Computed values

Formula & Space group & Case & Theory & Mean radial displacement of the defect's first coordination shell (positive outward) [Å] & Largest displacement of a host atom [Å] \\
\hline
LaNiBi & F-43m & neutral Bi vacancy, 24-atom cell & DFT-r2SCAN & 0.228 & 0.228 \\